Relaxed structures from a DFT study of Zn on Si's site at the 90° Shockley partial in Si (Fd-3m)

They can include metastable forms and reference structures, such as a clean host or a free molecule. Learned potentials proposed many of the starting structures, and made any amorphous part.

The defect in the dipole's cell (Si575Zn, charge +2), relaxed in r2SCAN:
576
Lattice="18.8602 -18.9094 0.0129 21.0645 18.9094 -0.0214 0 0 15.3992" pbc="T T T"
Si 19.626 -16.153 0.032
Si 21.821 -15.362 0.028
Si 15.062 -12.983 0.024
Si 21.722 -13.005 0.017
Si 17.287 -12.199 0.023
Si 23.91 -12.19 0.011
Si 23.873 -9.854 0.003
Si 10.553 -9.844 0.021
Si 17.259 -9.83 0.015
Si 19.486 -9.053 0.01
Si 19.522 -6.688 0.007
Si 8.258 -5.88 0.015
Si 15.074 -5.888 0.005
Si 34.719 -3.56 0.036
Si 8.181 -3.509 0.004
Si 15.176 -3.523 0.002
Si 21.868 -3.543 -0.003
Si 3.667 -2.761 0.031
Si 17.452 -2.752 -0.002
Si 17.764 -0.403 0.007
Si 33.987 2.747 0.032
Si 7.339 2.783 0.005
Si 20.283 2.751 -0.002
Si 13.754 2.89 0.012
Si 29.401 3.42 0.045
Si 22.535 3.54 -0.005
Si 15.964 3.602 0
Si 36.212 3.557 0.017
Si 29.387 5.826 0.032
Si 16.022 5.939 0.004
Si 22.633 5.902 -0.001
Si 18.231 6.714 -0.001
Si 24.877 6.674 0.002
Si 31.621 6.67 0.009
Si 24.9 9.044 0.004
Si 18.244 9.065 0.007
Si 13.842 9.822 0.018
Si 27.133 9.83 0.017
Si 20.454 9.851 0.001
Si 13.799 12.158 0.047
Si 20.409 12.212 0.007
Si 27.102 12.206 0.008
Si 15.976 12.992 0.017
Si 22.623 12.993 0.004
Si 22.516 15.355 0.009
Si 18.042 16.153 0.025
Si 30.444 -2.969 0.071
Si 3.329 -0.402 0.094
Si 36.538 -0.404 0.065
Si 1.061 0.392 0.052
Si 7.627 0.421 0.08
Si 34.249 0.377 0.075
Zn 30.239 -0.655 0.22
Si 13.359 0.608 0.259
Si 11.143 0.61 1.253
Si 11.722 -3.421 1.808
Si 27.955 -0.552 1.791
Si 23.381 0.383 1.834
Si 10.583 2.859 1.759
Si 18.414 -12.984 1.946
Si 25.018 -12.972 1.923
Si 20.625 -12.203 1.94
Si 13.905 -9.829 1.936
Si 20.592 -9.843 1.933
Si 27.178 -9.839 1.901
Si 22.801 -9.053 1.93
Si 29.401 -9.121 1.922
Si 9.434 -9.029 1.949
Si 16.142 -9.043 1.942
Si 29.382 -6.805 1.921
Si 16.175 -6.67 1.941
Si 22.833 -6.7 1.925
Si 9.436 -6.627 1.936
Si 18.422 -5.899 1.932
Si 25.052 -5.932 1.911
Si 11.688 -5.817 1.873
Si 25.155 -3.577 1.908
Si 18.533 -3.534 1.933
Si 27.392 -2.86 1.911
Si 14.061 -2.698 1.906
Si 20.787 -2.748 1.916
Si 21.094 -0.398 1.898
Si 37.671 0.412 1.94
Si 23.66 2.737 1.901
Si 4.069 2.754 1.942
Si 16.981 2.756 1.929
Si 19.208 3.547 1.923
Si 25.958 3.479 1.892
Si 6.226 3.595 1.909
Si 12.719 3.722 1.916
Si 19.306 5.906 1.924
Si 26.01 5.861 1.911
Si 32.751 5.877 1.939
Si 12.738 6.029 1.925
Si 8.341 6.749 1.861
Si 14.953 6.735 1.928
Si 21.531 6.696 1.921
Si 28.274 9.034 1.94
Si 14.948 9.066 1.938
Si 21.558 9.06 1.927
Si 23.784 9.843 1.926
Si 17.145 9.859 1.928
Si 17.093 12.21 1.932
Si 23.751 12.211 1.93
Si 19.292 12.996 1.931
Si 25.975 13.007 1.932
Si 19.175 15.351 1.931
Si 21.372 16.144 1.93
Si 21.048 18.503 1.94
Si 16.308 -16.133 1.959
Si 18.517 -15.344 1.956
Si 13.921 -12.212 1.951
Si 31.563 -6.001 1.999
Si 31.476 -3.67 2.032
Si 4.823 -3.536 1.958
Si 33.607 -2.781 1.969
Si 7.051 -2.709 1.962
Si 33.038 -0.469 1.972
Si 14.541 -0.372 2.006
Si 4.465 0.407 2.012
Si 16.762 0.4 1.953
Si 30.541 2.671 2.029
Si 32.806 3.492 1.96
Si 28.267 6.634 1.957
Si 6.781 -0.345 2.114
Si 30.52 0.318 2.455
Si 11.238 -0.344 3.464
Si 24.438 -0.414 3.748
Si 26.726 0.335 3.653
Si 9.473 3.67 3.696
Si 26.088 -9.084 3.834
Si 26.092 -6.755 3.842
Si 12.795 -6.619 3.829
Si 28.309 -6.063 3.849
Si 21.753 -5.902 3.846
Si 21.871 -3.542 3.835
Si 24.105 -2.76 3.821
Si 10.658 -2.648 3.756
Si 36.582 -0.402 3.836
Si 20.024 0.397 3.849
Si 34.297 0.393 3.798
Si 27.059 2.684 3.833
Si 13.694 2.779 3.823
Si 20.296 2.751 3.841
Si 22.55 3.536 3.824
Si 15.911 3.551 3.849
Si 22.644 5.903 3.838
Si 9.45 5.994 3.763
Si 18.213 6.692 3.846
Si 24.891 6.678 3.832
Si 11.646 6.758 3.849
Si 18.234 9.048 3.848
Si 24.917 9.058 3.844
Si 19.636 -16.145 3.882
Si 21.829 -15.349 3.878
Si 15.073 -12.983 3.873
Si 21.727 -12.995 3.866
Si 17.295 -12.199 3.871
Si 23.924 -12.204 3.858
Si 23.886 -9.859 3.852
Si 10.551 -9.848 3.873
Si 17.266 -9.833 3.863
Si 19.491 -9.054 3.858
Si 12.78 -9.015 3.854
Si 19.528 -6.691 3.852
Si 15.058 -5.862 3.863
Si 8.32 -5.798 3.869
Si 28.33 -3.758 3.855
Si 34.75 -3.571 3.874
Si 15.135 -3.486 3.866
Si 8.306 -3.386 3.86
Si 3.643 -2.768 3.873
Si 17.431 -2.739 3.857
Si 3.315 -0.408 3.882
Si 17.748 -0.39 3.91
Si 1.078 0.402 3.864
Si 13.439 0.422 3.899
Si 34.012 2.755 3.871
Si 7.295 2.884 3.86
Si 36.232 3.562 3.865
Si 29.381 5.82 3.904
Si 15.999 5.905 3.852
Si 31.619 6.664 3.869
Si 11.636 9.076 3.854
Si 13.851 9.817 3.867
Si 20.444 9.84 3.851
Si 27.153 9.863 3.855
Si 13.82 12.145 3.888
Si 20.402 12.201 3.853
Si 27.145 12.255 3.852
Si 15.993 12.984 3.859
Si 22.613 12.985 3.852
Si 22.5 15.345 3.852
Si 18.067 16.152 3.851
Si 30.459 -2.888 4.02
Si 29.383 3.411 3.951
Si 7.696 0.594 4.129
Si 29.987 -0.635 4.601
Si 9.903 0.597 5.126
Si 27.745 -0.613 5.509
Si 10.449 2.84 5.629
Si 11.71 -3.428 5.742
Si 27.312 -2.895 5.749
Si 21.123 -0.398 5.749
Si 23.385 0.393 5.7
Si 25.915 3.507 5.74
Si 8.358 6.736 5.712
Si 16.304 -16.141 5.814
Si 18.514 -15.351 5.81
Si 18.412 -12.989 5.8
Si 25.02 -12.953 5.796
Si 13.944 -12.191 5.797
Si 20.623 -12.207 5.793
Si 13.916 -9.816 5.778
Si 20.587 -9.848 5.786
Si 27.193 -9.84 5.755
Si 22.796 -9.061 5.775
Si 29.402 -9.079 5.788
Si 9.429 -9.033 5.797
Si 16.152 -9.039 5.785
Si 29.399 -6.758 5.796
Si 16.184 -6.67 5.778
Si 22.82 -6.711 5.774
Si 9.432 -6.635 5.792
Si 31.603 -6.007 5.836
Si 18.429 -5.9 5.775
Si 25.032 -5.944 5.763
Si 11.68 -5.824 5.767
Si 25.101 -3.605 5.76
Si 4.806 -3.55 5.789
Si 18.545 -3.539 5.769
Si 33.7 -2.779 5.814
Si 7.02 -2.709 5.777
Si 14.022 -2.693 5.814
Si 20.798 -2.747 5.759
Si 33.453 -0.41 5.801
Si 4.304 0.402 5.836
Si 16.608 0.406 5.833
Si 37.697 0.407 5.758
Si 16.971 2.75 5.774
Si 23.637 2.748 5.752
Si 4.073 2.768 5.792
Si 19.205 3.539 5.762
Si 32.868 3.532 5.815
Si 6.236 3.62 5.803
Si 12.665 3.573 5.751
Si 12.708 5.917 5.758
Si 19.305 5.903 5.769
Si 25.993 5.881 5.76
Si 32.787 5.904 5.791
Si 14.92 6.691 5.776
Si 21.533 6.687 5.763
Si 28.243 6.663 5.796
Si 14.935 9.034 5.787
Si 21.557 9.051 5.772
Si 28.263 9.052 5.784
Si 17.139 9.827 5.772
Si 23.783 9.831 5.77
Si 17.102 12.176 5.77
Si 23.745 12.2 5.773
Si 19.295 12.99 5.778
Si 25.967 12.995 5.774
Si 19.186 15.35 5.777
Si 21.384 16.145 5.778
Si 21.094 18.512 5.773
Si 31.58 -3.683 5.891
Si 6.516 -0.376 5.892
Si 14.282 -0.335 5.941
Si 30.653 2.681 5.892
Si 31.277 0.382 6.233
Si 9.807 -0.377 7.316
Si 26.775 0.336 7.499
Si 10.406 -2.682 7.601
Si 24.465 -0.41 7.608
Si 27.039 2.695 7.648
Si 9.467 3.663 7.588
Si 9.442 5.985 7.639
Si 19.638 -16.148 7.736
Si 21.83 -15.351 7.73
Si 15.07 -12.984 7.727
Si 21.735 -12.992 7.718
Si 17.292 -12.196 7.725
Si 23.923 -12.168 7.712
Si 10.549 -9.849 7.723
Si 17.261 -9.829 7.715
Si 23.897 -9.825 7.704
Si 12.784 -9.041 7.703
Si 19.487 -9.05 7.709
Si 26.106 -9.047 7.677
Si 12.815 -6.657 7.677
Si 19.52 -6.686 7.706
Si 26.126 -6.706 7.688
Si 8.255 -5.878 7.715
Si 15.071 -5.889 7.704
Si 21.747 -5.901 7.697
Si 28.339 -5.941 7.708
Si 28.386 -3.595 7.713
Si 34.798 -3.628 7.709
Si 8.178 -3.507 7.705
Si 15.175 -3.523 7.699
Si 21.859 -3.539 7.692
Si 3.666 -2.761 7.731
Si 17.451 -2.751 7.692
Si 24.092 -2.753 7.679
Si 17.771 -0.402 7.694
Si 36.723 -0.404 7.715
Si 20.019 0.398 7.661
Si 34.521 0.383 7.698
Si 34.018 2.72 7.743
Si 7.338 2.783 7.706
Si 20.283 2.751 7.689
Si 13.758 2.887 7.71
Si 29.341 3.445 7.732
Si 22.534 3.537 7.68
Si 15.968 3.6 7.698
Si 36.228 3.56 7.727
Si 29.366 5.842 7.715
Si 16.026 5.937 7.7
Si 22.631 5.9 7.692
Si 11.65 6.726 7.677
Si 18.234 6.713 7.696
Si 24.876 6.669 7.69
Si 31.61 6.661 7.709
Si 11.645 9.047 7.683
Si 24.897 9.041 7.699
Si 18.247 9.065 7.702
Si 13.851 9.814 7.716
Si 20.457 9.848 7.699
Si 27.128 9.833 7.709
Si 13.825 12.147 7.748
Si 20.413 12.207 7.704
Si 27.098 12.209 7.704
Si 16.016 12.944 7.699
Si 22.625 12.991 7.703
Si 22.516 15.353 7.707
Si 18.097 16.138 7.712
Si 30.596 -2.857 7.844
Si 3.334 -0.402 7.798
Si 1.072 0.396 7.76
Si 7.62 0.421 7.783
Si 13.364 0.606 7.958
Si 31.151 -0.619 8.379
Si 11.146 0.607 8.952
Si 33.326 -0.601 9.442
Si 11.723 -3.42 9.508
Si 27.595 -0.434 9.534
Si 23.33 0.391 9.536
Si 10.586 2.856 9.457
Si 18.417 -12.985 9.647
Si 25.02 -12.969 9.622
Si 13.894 -12.244 9.647
Si 20.627 -12.201 9.64
Si 13.891 -9.852 9.634
Si 20.593 -9.841 9.632
Si 27.184 -9.833 9.598
Si 16.13 -9.057 9.64
Si 29.404 -9.111 9.614
Si 9.43 -9.027 9.647
Si 22.802 -9.048 9.628
Si 29.396 -6.792 9.616
Si 16.166 -6.68 9.639
Si 22.83 -6.695 9.621
Si 9.434 -6.626 9.634
Si 18.412 -5.904 9.63
Si 25.045 -5.917 9.609
Si 11.688 -5.816 9.572
Si 25.136 -3.564 9.606
Si 18.522 -3.538 9.63
Si 27.349 -2.793 9.63
Si 14.064 -2.698 9.605
Si 20.772 -2.75 9.613
Si 21.064 -0.397 9.595
Si 23.635 2.742 9.602
Si 4.069 2.755 9.645
Si 16.987 2.756 9.629
Si 32.729 3.399 9.647
Si 19.214 3.546 9.623
Si 25.924 3.491 9.596
Si 6.226 3.597 9.61
Si 12.722 3.718 9.614
Si 32.719 5.815 9.631
Si 19.308 5.907 9.625
Si 25.996 5.87 9.612
Si 12.743 6.023 9.622
Si 14.958 6.727 9.626
Si 21.535 6.692 9.622
Si 28.25 6.651 9.646
Si 8.342 6.753 9.558
Si 28.266 9.045 9.633
Si 14.958 9.055 9.636
Si 21.557 9.057 9.629
Si 17.153 9.849 9.631
Si 23.784 9.838 9.627
Si 17.108 12.197 9.641
Si 23.748 12.208 9.633
Si 19.303 12.989 9.634
Si 25.972 13.005 9.634
Si 19.19 15.343 9.641
Si 21.382 16.142 9.636
Si 16.318 -16.139 9.665
Si 18.523 -15.345 9.66
Si 31.59 -6.028 9.705
Si 4.818 -3.537 9.661
Si 33.738 -2.895 9.651
Si 7.046 -2.71 9.664
Si 14.552 -0.372 9.705
Si 4.454 0.405 9.724
Si 16.777 0.399 9.65
Si 37.696 0.408 9.67
Si 30.38 2.657 9.713
Si 21.064 18.502 9.659
Si 31.569 -3.705 9.768
Si 6.773 -0.346 9.818
Si 29.774 0.352 9.955
Si 11.244 -0.344 11.162
Si 26.516 0.364 11.438
Si 9.474 3.667 11.393
Si 23.883 -9.861 11.549
Si 26.085 -9.086 11.528
Si 26.085 -6.757 11.532
Si 19.516 -6.699 11.549
Si 12.794 -6.622 11.527
Si 28.3 -6.058 11.531
Si 21.739 -5.909 11.542
Si 28.322 -3.75 11.53
Si 21.845 -3.55 11.534
Si 24.067 -2.764 11.522
Si 10.659 -2.648 11.456
Si 24.304 -0.408 11.496
Si 36.527 -0.411 11.535
Si 34.219 0.344 11.469
Si 33.977 2.717 11.549
Si 13.698 2.778 11.523
Si 20.295 2.751 11.549
Si 15.916 3.549 11.549
Si 22.549 3.534 11.539
Si 22.643 5.902 11.545
Si 9.45 5.991 11.458
Si 24.89 6.676 11.543
Si 11.647 6.751 11.541
Si 11.639 9.068 11.543
Si 24.915 9.056 11.549
Si 19.633 -16.149 11.588
Si 21.826 -15.352 11.58
Si 15.058 -13.001 11.568
Si 21.725 -12.998 11.566
Si 17.282 -12.211 11.567
Si 23.922 -12.206 11.556
Si 10.547 -9.855 11.566
Si 17.257 -9.843 11.56
Si 19.482 -9.062 11.555
Si 12.776 -9.02 11.55
Si 15.056 -5.864 11.562
Si 8.32 -5.799 11.569
Si 34.779 -3.6 11.615
Si 15.135 -3.487 11.567
Si 8.306 -3.386 11.559
Si 3.639 -2.77 11.581
Si 17.431 -2.74 11.56
Si 3.3 -0.411 11.6
Si 17.752 -0.39 11.617
Si 1.056 0.396 11.599
Si 13.446 0.422 11.597
Si 20.029 0.396 11.566
Si 26.994 2.697 11.555
Si 7.296 2.882 11.559
Si 29.311 3.466 11.639
Si 36.202 3.54 11.552
Si 16.002 5.903 11.554
Si 29.352 5.852 11.597
Si 18.215 6.693 11.551
Si 31.607 6.654 11.558
Si 18.233 9.051 11.559
Si 13.857 9.795 11.565
Si 20.445 9.84 11.556
Si 27.153 9.859 11.559
Si 13.833 12.116 11.593
Si 20.4 12.201 11.565
Si 27.144 12.253 11.554
Si 16.003 12.963 11.575
Si 22.611 12.984 11.559
Si 22.495 15.344 11.564
Si 18.077 16.15 11.563
Si 30.455 -2.881 11.682
Si 7.699 0.592 11.829
Si 29.892 -0.619 12.109
Si 9.908 0.597 12.823
Si 27.713 -0.656 13.152
Si 10.451 2.841 13.327
Si 27.185 -9.853 13.448
Si 25.074 -3.629 13.445
Si 11.712 -3.429 13.44
Si 27.278 -2.936 13.434
Si 12.666 3.574 13.449
Si 8.355 6.726 13.407
Si 16.277 -16.151 13.508
Si 18.494 -15.363 13.506
Si 18.399 -13 13.496
Si 25.016 -12.959 13.494
Si 13.94 -12.189 13.49
Si 20.612 -12.218 13.491
Si 20.576 -9.858 13.483
Si 13.915 -9.815 13.474
Si 22.785 -9.075 13.472
Si 29.396 -9.1 13.474
Si 9.431 -9.036 13.493
Si 16.15 -9.04 13.483
Si 29.383 -6.785 13.472
Si 16.183 -6.671 13.477
Si 22.804 -6.726 13.468
Si 9.433 -6.637 13.489
Si 25.013 -5.967 13.454
Si 31.587 -6.031 13.514
Si 18.428 -5.902 13.476
Si 11.682 -5.824 13.465
Si 4.808 -3.552 13.492
Si 18.543 -3.541 13.474
Si 20.795 -2.75 13.469
Si 33.633 -2.773 13.506
Si 7.022 -2.71 13.477
Si 14.024 -2.693 13.515
Si 21.11 -0.401 13.489
Si 33.295 -0.411 13.489
Si 4.309 0.401 13.539
Si 16.609 0.406 13.539
Si 23.365 0.394 13.472
Si 37.585 0.387 13.498
Si 16.971 2.75 13.478
Si 23.635 2.748 13.476
Si 30.622 2.738 13.517
Si 4.072 2.765 13.492
Si 19.205 3.539 13.469
Si 25.913 3.51 13.481
Si 32.85 3.542 13.489
Si 6.236 3.616 13.502
Si 12.707 5.919 13.457
Si 19.305 5.902 13.474
Si 25.994 5.883 13.48
Si 32.784 5.91 13.481
Si 14.92 6.69 13.478
Si 21.534 6.687 13.47
Si 28.245 6.662 13.515
Si 14.934 9.031 13.495
Si 28.264 9.05 13.492
Si 21.558 9.051 13.476
Si 17.134 9.835 13.487
Si 23.784 9.831 13.475
Si 17.09 12.188 13.501
Si 23.746 12.2 13.477
Si 19.284 12.998 13.489
Si 25.969 12.992 13.477
Si 19.17 15.36 13.499
Si 21.37 16.147 13.493
Si 21.023 18.507 13.499
Si 31.526 -3.715 13.564
Si 6.52 -0.378 13.592
Si 14.283 -0.334 13.643
Si 31.113 0.444 13.746
Si 9.812 -0.377 15.013
Si 26.929 0.293 15.217
Si 10.409 -2.682 15.299
Si 24.548 -0.432 15.335
Si 9.468 3.664 15.286
Si 9.44 5.986 15.338
Si 26.079 -9.095 15.374
Si 12.789 -9.037 15.401
Si 26.075 -6.771 15.38
Si 12.817 -6.654 15.377
Si 28.282 -6.061 15.392
Si 21.751 -5.906 15.398
Si 28.301 -3.758 15.374
Si 24.11 -2.766 15.381
Si 20.009 0.398 15.386
Si 27.096 2.67 15.36
Si 11.648 6.728 15.376
Si 11.638 9.05 15.381
